Compound; Symmetry; Case; Method; Density of states within about 0.4 eV of the Fermi level [states/eV per atom]
Zn2Pd2La; Fmmm, #69; -; HSE; 0.405
Nb2WMoSi8; Cmm2; neutral W-on-Si antisite (next to 1 Mo, 4 Nb and 5 Si), 36-atom cell; optB88-vdW; 0.288
Ga2Au6Sr; C2/m, #12; neutral Va_Sr center, simulation box of 36 atoms; GGA-PBEsol; 0.340
AuCaSrSi3; Fmmm, #69; neutral Sr_Ca center, simulation box of 24 atoms; MS-B86bl; 0.203
PtSn2NbTe8; P2/m, #10; -; HSE06+D3(BJ); 0.367
La2CoCuC; P4/mmm; neutral Co vacancy, 30-atom cell; GGA-PBEsol; 0.710
AlBa2; I4/mmm, #139; -; MS-PBEl; 0.853
alpha-AlTi3C2; -; Sb_Ti center (3-fold site), site fraction 1/24; HISS; 0.240